Simulation summary

When the reaction SiH3CH3(g) → SiH3* + CH3* (dissociative adsorption) at the two atoms of one dimer (bare Si and bare Si) on otherwise hydrogen-terminated Si(001) 2x1 surface (2.36 nm² cell) is calculated with transition-state theory on HSE06-D3(BJ)//r2SCAN+rVV10 with a CCSD(T) cluster correction (remark: r2SCAN+rVV10 missed its lab check on barriers), the log10[k(800 °C)/s⁻¹], starting from the adsorbed state is 5.9 and the log10[k(1000 °C)/s⁻¹], starting from the adsorbed state is 6.9.